{"formula": "intermetallic TaRhIr2", "sg": "P4/mmm", "xc": "HSE06 hybrid DFT", "density of states N(E) averaged over approximately E_F ± 0.2 eV [states/eV per atom]": 0.241, "average Fermi velocity [10⁵ m/s]": 8.007}